According to PBE0-D3(BJ)/SMD//B3LYP-D4, the cleavage of the Si-N bond in Si(NH₂)₃-NHSiH₃ (Si3N4 cluster model) by aqueous F⁻ in the presence of NH₄⁺ (associative route in 1 M pre-associated etchant with 3 extra explicit solvent waters) (remark: this method missed its lab check) has a Gibbs energy of the reactant complex relative to the separated reactants (25 °C) of 15.8 kJ/mol, a Gibbs energy of the first transition state relative to the separated reactants (Si-F forms, 25 °C) of 51.6 kJ/mol, a Gibbs energy of the first intermediate relative to the separated reactants (adduct, 25 °C) of 33.1 kJ/mol, a Gibbs energy of the second transition state relative to the separated reactants (H transfer, 25 °C) of 39.3 kJ/mol, a Gibbs energy of the second intermediate relative to the separated reactants (adduct, 25 °C) of 22.3 kJ/mol and a Gibbs energy of the product complex relative to the separated reactants (25 °C) of -40.4 kJ/mol.